Calculated properties

Task: estimate the HISS result for FeGa$_2$Si [P6$_3$/mmc, no. 194].
Answer: calculated band gap 0.00 eV